DFT results

rhombohedral BiLaO6Ru2 (R32, rhombohedral), pressure: 7.5 GPa; LAK; density of electronic states g(E) within roughly 0.2 eV on either side of the Fermi level: 0.411 states/eV per atom; DOS spin polarization near EF: -99.83 %; largest on-site spin moment: 0.756 μ_B
orthorhombic ordered NbW0.5Mo0.5S4 (Pmm2, orthorhombic), +2% (010) biaxial strain; PBE+D3(BJ); density of electronic states g(E) within roughly 0.4 eV on either side of the Fermi level: 0.427 states/eV per atom; energy difference ΔE with respect to the unstrained lattice: 11.14 meV per atom; average in-plane stress (tensile positive): 4.782 GPa
trigonal Bi6SeTe5 (P3m1, trigonal), -2% (0001) biaxial strain; HSE06@PBE (remark: doubtful: the k-points may have missed a band edge, or a crossing of bands); computed min. direct gap: 0.281 eV
trigonal C4Ge4PbSi7 (P3m1, trigonal), pressure: 2.5 GPa; PBEsol; density of electronic states g(E) within roughly 0.4 eV on either side of the Fermi level: 0.273 states/eV per atom
CoTe, sheet; HSE06; computed energy gap: 0.00 eV
CuInW2O8 (C2/c); PBEsol; minimum distance from In to its nearest neighbors: 2.127 Å; maximum distance from In to its first-shell neighbors: 2.232 Å
tetragonal MgO (P42/mnm, tetragonal); HSE06@PBE; computed energy gap: 5.11 eV; vs lab value: MgO (NaCl type, Fm-3m): band gap 8.0 eV
cubic AgPdSiTi (F-43m, cubic); PBEsol; V/N: 14.8 Å³ per atom
hexagonal ordered K0.5Li0.5Se (P63/mmc, hexagonal); PBEsol; V/N: 25.6 Å³ per atom
monoclinic BaO5Ti2 (C2/m, monoclinic), -3% (001) biaxial strain; SevenNet-0 (machine-learned potential); energy difference ΔE with respect to the unstrained lattice: 16.16 meV per atom; average in-plane stress (tensile positive): -6.532 GPa
tetragonal Al2LaLuO6 (I-42m, tetragonal), uniaxial strain ∥ [001]: +2.4%; PET-OMAD-S (machine-learned potential); energy difference ΔE with respect to the unstrained lattice: 4.520 meV per atom; uniaxial tensile stress (negative in compression): 5.658 GPa
orthorhombic AgF4Ni (Cmmm, orthorhombic); PBE; V/N: 13.6 Å³ per atom